DFT results

compound & space group & system & theory & remark & CBM effective mass [m₀] \\
\hline
alpha-aluminium hydride & - & +1% uniaxial strain along [0001] & DFT (PBE) & - & 0.30 \\
WMoSSe3 & Cm & - & DFT (PBE) & doubtful & 0.56 \\
SbGa$_{3}$O$_{6}$ & R3, no. 146 & - & DFT (PBEsol) & - & 0.55 \\
GaB$_{2}$PAs$_{2}$ & P3m1, no. 156 & - & DFT (LDA) & - & 0.32 \\
Al$_{4}$P$_{3}$As & Cm, no. 8 & - & GLLB-SC & doubtful & 0.33 \\
ZrSiC$_{2}$ & R3m, no. 160 & - & GLLB-SC & - & 0.58 \\
GaAlAs2 & P3m1 & +3.6% biaxial strain in the (0001) plane, other dimensions held & revPBE+SOC & - & 0.06 \\
Ga$_{2}$AlPAs$_{2}$ & Pm, no. 6 & +2% biaxial strain in the (001) plane & DFT (PBE) & - & 0.17 \\
SrMgHfZrO6 & Pmm2 & - & DFT (PBEsol) & - & 0.45 \\
Ga$_{3}$AlAs$_{4}$ & P3m1, no. 156 & - & DFT (LDA) & - & 0.05 \\
PbBi$_{2}$Se$_{4}$ & - & nanosheet, +2% uniaxial strain in its plane, at right angles to a shortest lattice vector & DFT (PBEsol) & - & 0.11 \\
SnSi$_{2}$C$_{3}$ & I$\bar{4}$m2, no. 119 & - & mBJ & - & 0.33 \\